Computed values

Crystal & Symmetry & Functional & Result \\
\hline
Cd$_3$(CO$_3$)(SeO$_3$)(OH)$_2$ & Pnma, #62 & r2SCAN+rVV10 & n(Se 4p) per atom summed over filled states 2.1; centroid of the occupied Se 4p PDOS (E$_{VBM}$ = 0) -4.74 eV; n(O 2p) per atom summed over filled states 5.0; centroid of the occupied O 2p PDOS (E$_{VBM}$ = 0) -2.95 eV \\
Li$_4$CrVTe$_2$O$_{12}$ & P1, #1 & r2SCAN & n(Te 5p) per atom summed over filled states 1.2; centroid of the occupied Te 5p PDOS (E$_{VBM}$ = 0) -6.88 eV; n(O 2p) per atom summed over filled states 5.0; centroid of the occupied O 2p PDOS (E$_{VBM}$ = 0) -3.82 eV \\